Relaxed structures from a DFT study of these cases:
- solid Ho(C12H19N2)3 (C12H19N2 has SMILES CC(C)N=C(C#CC1CC1)[N-]C(C)C); molecular crystal, an ordered model of a disordered crystal
- gaseous Ho(C12H19N2)3 (C12H19N2 has SMILES CC(C)N=C(C#CC1CC1)[N-]C(C)C); an ordered model of a disordered crystal

They can include metastable forms, forms that only their symmetry keeps from distorting, and reference structures, such as a clean host or a free molecule. Many lattices were held, and may come from another functional.

The crystal (Ho(C12H19N2)3), relaxed in rev-vdW-DF2 with the lattice free:
{"group": "P-1", "cell": {"a": 9.67, "b": 12.907, "c": 16.832, "alpha": 101.19, "beta": 104.44, "gamma": 108.42}, "sites": [["C", "2i", 0.0242, 0.7997, 0.486], ["C", "2i", 0.0419, 0.2175, 0.859], ["C", "2i", 0.0693, 0.8732, 0.1696], ["C", "2i", 0.0835, 0.2774, 0.1764], ["C", "2i", 0.1032, 0.2043, 0.5809], ["C", "2i", 0.1358, 0.2722, 0.3294], ["C", "2i", 0.1368, 0.8033, 0.5407], ["C", "2i", 0.137, 0.276, 0.6722], ["C", "2i", 0.1486, 0.5828, 0.1182], ["C", "2i", 0.1588, 0.5715, 0.7304], ["C", "2i", 0.1679, 0.3258, 0.8872], ["C", "2i", 0.1885, 0.0454, 0.421], ["C", "2i", 0.2005, 0.3297, 0.2682], ["C", "2i", 0.2045, 0.9782, 0.2072], ["C", "2i", 0.2085, 0.6539, 0.2102], ["C", "2i", 0.2106, 0.9899, 0.0654], ["C", "2i", 0.22, 0.9678, 0.3527], ["C", "2i", 0.2257, 0.5482, 0.5017], ["C", "2i", 0.2461, 0.315, 0.6248], ["C", "2i", 0.2522, 0.0908, 0.029], ["C", "2i", 0.2568, 0.9591, 0.8027], ["C", "2i", 0.2591, 0.9538, 0.7117], ["C", "2i", 0.2699, 0.9001, 0.0296], ["C", "2i", 0.2726, 0.3794, 0.9805], ["C", "2i", 0.2756, 0.8097, 0.6015], ["C", "2i", 0.3037, 0.6678, 0.4945], ["C", "2i", 0.315, 0.5884, 0.7929], ["C", "2i", 0.3219, 0.6274, 0.1686], ["C", "2i", 0.3335, 0.6478, 0.8854], ["C", "2i", 0.3345, 0.3332, 0.9144], ["C", "2i", 0.3483, 0.9304, 0.3951], ["C", "2i", 0.351, 0.0729, 0.708], ["C", "2i", 0.3835, 0.5471, 0.1934], ["C", "2i", 0.4244, 0.4734, 0.2144], ["C", "2i", 0.4362, 0.6726, 0.4594], ["C", "2i", 0.446, 0.3778, 0.2398], ["H", "2i", 0.025, 0.7101, 0.8264], ["H", "2i", 0.028, 0.2827, 0.3315], ["H", "2i", 0.057, 0.1848, 0.1547], ["H", "2i", 0.0608, 0.3212, 0.6801], ["H", "2i", 0.0623, 0.5266, 0.7508], ["H", "2i", 0.0827, 0.9488, 0.0451], ["H", "2i", 0.0838, 0.4909, 0.1022], ["H", "2i", 0.0854, 0.0628, 0.3933], ["H", "2i", 0.1112, 0.1799, 0.3081], ["H", "2i", 0.1129, 0.8907, 0.318], ["H", "2i", 0.1147, 0.6222, 0.0687], ["H", "2i", 0.1244, 0.1253, 0.5746], ["H", "2i", 0.1301, 0.3166, 0.1312], ["H", "2i", 0.1325, 0.5453, 0.5289], ["H", "2i", 0.1384, 0.925, 0.6683], ["H", "2i", 0.1408, 0.5221, 0.665], ["H", "2i", 0.1466, 0.3858, 0.8524], ["H", "2i", 0.1555, 0.6554, 0.7278], ["H", "2i", 0.1707, 0.005, 0.4715], ["H", "2i", 0.1718, 0.2403, 0.7238], ["H", "2i", 0.1761, 0.4829, 0.4385], ["H", "2i", 0.1861, 0.6116, 0.2585], ["H", "2i", 0.1946, 0.8736, 0.8065], ["H", "2i", 0.1987, 0.0155, 0.8227], ["H", "2i", 0.1999, 0.0628, 0.9586], ["H", "2i", 0.211, 0.1555, 0.0559], ["H", "2i", 0.2143, 0.7414, 0.2235], ["H", "2i", 0.2163, 0.6859, 0.4488], ["H", "2i", 0.2182, 0.8665, 0.9591], ["H", "2i", 0.2196, 0.3078, 0.3952], ["H", "2i", 0.2222, 0.4222, 0.2894], ["H", "2i", 0.2377, 0.5996, 0.905], ["H", "2i", 0.2407, 0.8277, 0.0565], ["H", "2i", 0.2469, 0.3879, 0.6011], ["H", "2i", 0.2482, 0.3314, 0.0254], ["H", "2i", 0.2877, 0.128, 0.451], ["H", "2i", 0.305, 0.1359, 0.7325], ["H", "2i", 0.3113, 0.4719, 0.0063], ["H", "2i", 0.312, 0.5266, 0.5446], ["H", "2i", 0.3184, 0.8882, 0.4429], ["H", "2i", 0.3204, 0.5031, 0.7902], ["H", "2i", 0.3332, 0.7344, 0.8909], ["H", "2i", 0.3472, 0.0715, 0.6418], ["H", "2i", 0.3506, 0.2531, 0.9137], ["H", "2i", 0.3571, 0.306, 0.6435], ["H", "2i", 0.3681, 0.8708, 0.3471], ["H", "2i", 0.3758, 0.9927, 0.8485], ["H", "2i", 0.3789, 0.1317, 0.0459], ["H", "2i", 0.3952, 0.6054, 0.3976], ["H", "2i", 0.3967, 0.9383, 0.0465], ["H", "2i", 0.3975, 0.6978, 0.153], ["H", "2i", 0.4147, 0.3936, 0.8934], ["H", "2i", 0.4434, 0.6561, 0.9306], ["H", "2i", 0.4573, 0.0058, 0.4276], ["H", "2i", 0.4719, 0.3411, 0.4952], ["H", "2i", 0.4733, 0.1012, 0.748], ["H", "2i", 0.4868, 0.7562, 0.4491], ["Ho", "2i", 0.4618, 0.1819, 0.2804], ["N", "2i", 0.2663, 0.0271, 0.2925], ["N", "2i", 0.2751, 0.0324, 0.159], ["N", "2i", 0.3271, 0.8735, 0.6842], ["N", "2i", 0.3449, 0.3151, 0.2712], ["N", "2i", 0.3614, 0.7531, 0.5783], ["N", "2i", 0.4384, 0.6555, 0.7668]]}

A free molecule (36 C, 57 H, 1 Ho and 6 N atoms), relaxed in rev-vdW-DF2:
100
pbc="F F F"
H 0.193 2.665 4.203
H -1.017 1.571 3.47
H -0.05 2.643 2.432
H 3.211 0.754 2.981
H 2.687 2.162 3.949
H 2.504 2.179 2.172
H -0.479 -3.843 2.752
H -1.405 -3.938 1.23
H -0.252 -5.236 1.655
H -0.211 -3.544 -1.014
H 1.546 -3.258 -1.037
H 0.909 -4.876 -0.617
H -4.149 -1.503 -0.808
H -2.964 -2.42 0.159
H -4.659 -2.299 0.709
H -2.199 -1.452 2.466
H -3.918 -1.363 2.957
H -2.891 0.098 3.016
H -1.348 3.525 -2.47
H -1.64 5.096 -1.665
H -2.821 3.766 -1.493
H 1.042 3.467 0.455
H 0.667 4.884 -0.564
H 0.924 3.283 -1.315
H 3.682 -1.58 -0.737
H 3.539 -1.771 -2.507
H 4.982 -0.981 -1.81
H 3.178 2.167 -0.73
H 4.754 1.326 -0.724
H 3.426 0.745 0.317
H -1.009 -3.051 -3.436
H -2.55 -2.508 -4.161
H -2.305 -2.4 -2.396
H -2.843 0.168 -2.516
H -3.096 -0.02 -4.279
H -1.923 1.178 -3.658
H 2.049 -4.739 6.733
H 1.173 -4.862 5.118
H 3.385 -4.82 3.9
H 4.278 -4.697 5.506
H -5.155 5.632 3.472
H -3.527 5.444 2.634
H -4.655 5.6 0.38
H -6.292 5.789 1.202
H 3.871 0.893 -7.758
H 4.065 1.26 -5.965
H 4.67 -1.153 -5.524
H 4.479 -1.537 -7.314
H 3.076 -2.573 6.035
H -6.002 3.58 2.331
H 2.098 -0.788 -7.244
H 1.032 0.309 4.118
H 1.65 -3.648 1.433
H -4.371 0.176 1.019
H -1.398 4.015 0.566
H 3.419 0.724 -2.758
H -0.721 -0.826 -4.51
C 2.043 -2.468 4.161
C -4.144 3.119 1.368
C 2.081 -0.412 -5.135
C 1.512 -1.888 3.231
C -3.313 2.367 0.891
C 1.554 -0.355 -4.039
N 0.733 0.09 2.047
N 0.476 -1.945 1.038
N -2.382 0.192 0.327
N -1.158 2.053 -0.178
N 1.735 0.089 -1.658
N -0.281 -0.62 -2.461
C -0.02 2.017 3.337
C 2.447 1.542 3.07
C -0.428 -4.148 1.696
C 0.739 -3.793 -0.514
C -3.839 -1.751 0.218
C -3.103 -0.822 2.449
C -1.749 4.004 -1.562
C 0.497 3.803 -0.441
C 3.891 -1.1 -1.708
C 3.664 1.182 -0.667
C -1.808 -2.296 -3.374
C -2.343 0.173 -3.498
C 2.054 -4.525 5.664
C 3.366 -4.5 4.942
C -4.607 5.305 2.589
C -5.276 5.398 1.252
C 3.834 0.523 -6.734
C 4.192 -0.907 -6.472
C 2.648 -3.184 5.236
C -5.1 4.03 1.909
C 2.728 -0.477 -6.406
C 1.048 0.928 3.198
C 0.682 -3.385 0.959
C -3.482 -0.486 1
C -0.994 3.491 -0.327
C 3.176 0.258 -1.781
C -1.234 -0.885 -3.529
C 0.899 -1.24 2.104
C -2.289 1.529 0.333
C 0.993 -0.3 -2.716
Ho -0.084 -0.019 -0.18

A free molecule (36 C, 57 H, 1 Ho and 6 N atoms), relaxed in rev-vdW-DF2:
100
pbc="F F F"
H 3.019 1.365 3.716
H 2.234 2.226 2.36
H 2.857 0.578 2.119
H 0.201 -1.084 4.283
H 1.805 -0.566 4.875
H 1.659 -1.41 3.307
H -4.665 2.709 0.873
H -3.136 3.063 1.73
H -3.157 2.965 -0.052
H -3.405 0.676 -1.2
H -3.65 -0.783 -0.208
H -4.944 0.447 -0.325
H -0.332 3.201 -3.125
H -1.419 3.099 -1.714
H -0.76 4.68 -2.217
H -0.431 3.502 0.674
H 0.202 5.078 0.108
H 1.308 3.874 0.829
H 3.514 -1.362 -2.584
H 5.173 -1.173 -1.941
H 4.278 0.25 -2.548
H 3.047 -1.64 1.157
H 4.4 -2.325 0.214
H 2.726 -2.451 -0.4
H -2.606 -2.741 1.4
H -3.018 -3.549 -0.139
H -2.584 -4.527 1.293
H 1.081 -3.578 1.273
H -0.169 -4.509 2.146
H -0.171 -2.726 2.217
H -3.039 -0.243 -3.595
H -2.191 0.389 -5.037
H -1.94 1.155 -3.443
H 0.642 0.759 -3.696
H 0.321 0.025 -5.298
H 1.222 -0.887 -4.051
H -4.259 3.621 6.322
H -4.315 3.409 4.493
H -5.039 1.008 4.78
H -4.99 1.201 6.61
H 7.21 4.215 0.477
H 6.462 2.543 0.657
H 6.747 2.135 -1.82
H 7.497 3.805 -2.017
H -1.44 -7.589 -4.107
H -0.869 -6.859 -2.516
H -3.25 -6.261 -1.922
H -3.838 -6.986 -3.509
H -2.567 1.793 6.503
H 5.415 4.866 -1.132
H -2.407 -5.391 -4.791
H 0.531 1.372 3.97
H -3.735 0.624 1.859
H 1.553 3.885 -1.646
H 4.295 0.172 -0.035
H -0.667 -4.41 -0.308
H -1.122 -1.714 -4.187
C -2.392 1.489 4.389
C 4.329 3.027 -0.955
C -1.715 -4.33 -3.064
C -1.798 1.196 3.367
C 3.322 2.343 -0.964
C -1.331 -3.339 -2.47
N 0.156 0.528 2.08
N -1.829 0.787 0.976
N 0.923 1.955 -1.088
N 2.285 0.166 -0.687
N -0.605 -2.303 -0.396
N -0.795 -0.974 -2.242
C 2.359 1.245 2.842
C 1.177 -0.678 3.976
C -3.576 2.532 0.871
C -3.855 0.297 -0.267
C -0.529 3.608 -2.121
C 0.423 4.001 0.186
C 4.178 -0.701 -2.004
C 3.436 -1.799 0.138
C -2.363 -3.595 0.746
C 0.019 -3.594 1.564
C -2.095 0.192 -3.957
C 0.394 -0.18 -4.218
C -4.18 2.945 5.47
C -4.61 1.521 5.64
C 6.653 3.401 0.013
C 6.822 3.159 -1.455
C -1.614 -6.865 -3.311
C -3.026 -6.51 -2.959
C -3.12 1.849 5.562
C 5.531 3.795 -0.944
C -2.171 -5.506 -3.73
C 1.005 0.666 3.258
C -3.265 1.03 0.938
C 0.67 3.386 -1.198
C 3.59 -0.472 -0.604
C -0.885 -3.532 0.335
C -0.921 -0.752 -3.676
C -1.147 0.839 2.136
C 2.168 1.487 -0.93
C -0.91 -2.195 -1.706
Ho 0.009 -0.044 -0.221
